First-principles data

compound & space group & system & method & result \\
\hline
ClLiPY & R3m & biaxial ε∥ = +2.25%, (0001) plane & PBE+D3(BJ) & electron effective mass m* 0.85 m0 \\
Al2Ga3InN6 & P-4m2 & biaxial ε∥ = -1.5%, (001) plane & DFT (PBE) & theoretical lowest direct bandgap 1.380 eV \\
NbO5Ta & Pm & ε_[001] = +1.5%, uniaxial & DFT (PBE) & average volume per atom 14.1 Å3/atom \\
antiperovskite CCo3Mg & Pm-3m & - & DFT (PBEsol) & N(E) within ~0.2 eV of EF 0.694 states/eV per atom; DOS spin polarization near EF -52.26 %; largest atomic spin magnetic moment 0.371 μB; free-carrier plasma energy averaged over all directions 2.853 eV; orientation-averaged ρλ product 15.64 10⁻¹⁶ Ω m² \\
Ag4CrF7 & F-43m & - & r2SCAN meta-GGA & net magnetic moment μ 0.25 μ_B/atom \\
BaCaHf2O6 & P4/mmm & at 9 gigapascals & PET-OMAD-S (machine-learned potential) & average volume per atom 13.2 Å3/atom \\
rhombohedral aluminum carbide & - & biaxial ε∥ = +1.5%, (0001) plane & HSE06 hybrid DFT & theoretical lowest direct bandgap 2.890 eV \\
PtRh & R-3m & lattice fixed to that of CoPt & vdW-DF-C09 & N(E) within ~0.2 eV of EF 1.413 states/eV per atom; average electron speed at the Fermi level 4.962 10⁵ m/s \\